With GGA-PBEsol, we obtain for SrLaAuSTe2 [Cmcm, #63] (-1.6% biaxial strain in the (001) plane) (remark: without LO-TO splitting) a highest zone-center phonon of 230 cm⁻¹.
With Stillinger-Weber (force field), we obtain for Zn5S2Te3 [I-4m2, #119] (remark: without LO-TO splitting) a highest zone-center phonon of 431 cm⁻¹.
Calculations on PbMg2ZnSeTe3 [Amm2, #38] with HSE (remark: without LO-TO splitting) yield a highest zone-center phonon of 221 cm⁻¹.
Calculations on LiHS [Ama2, #40] (on the lattice of LiHSe) with r²SCAN+D4 (remark: without LO-TO splitting) yield a highest zone-center phonon of 2660 cm⁻¹.
Calculations on CdHg5S2Te4 [P3m1, #156] with MACE-MPA-0 (machine-learned potential) (remark: without LO-TO splitting) yield a highest zone-center phonon of 243 cm⁻¹.
With GGA-PBEsol, we obtain for InGa3Sb2As2 [R3m, #160] (remark: without LO-TO splitting) a highest zone-center phonon of 251 cm⁻¹.
With EAM (force field), we obtain for Ni4Au [R-3m, #166] (at 6 GPa) (remark: without LO-TO splitting) a highest zone-center phonon of 311 cm⁻¹.
With vdW-DF2, we obtain for LiZn2AlSe4 [I-42m, #121] (remark: without LO-TO splitting) a highest zone-center phonon of 336 cm⁻¹.